First-principles data

[r²SCAN] LiCuGa2Se4 [I-4], +0.75% uniaxial strain along [110]: static dielectric constant κ = 9.6
[GGA-PBEsol] Al6PAs3Sb2 [P-4m2] (remark: doubtful): static dielectric constant κ = 12.2
[GGA-PBEsol] Rb2TeO4 [I4/mmm]: static dielectric constant κ = 14.9
[GGA-PBEsol] Ba2HfO4 [I4/mmm], on the lattice of Ba2GeO4: static dielectric constant κ = 22.8
[r²SCAN] RbSrCO3F [P-6m2], +1% biaxial strain in the (10-10) plane: static dielectric constant κ = 7.0
[r2SCAN+D3(BJ)] Al2SiO5 [Cmcm], on the lattice of Al2TiO5: static dielectric constant κ = 22.3 [measured: unstrained Al2SiO5 (sillimanite, Pnma): static permittivity = 11 (298 K)]
[GGA-PBEsol] NaBaScWO6 [F-43m]: static dielectric constant κ = 81.5
[GGA-PBEsol] Rb3TaSe2Po2 [Fmm2]: static dielectric constant κ = 8.3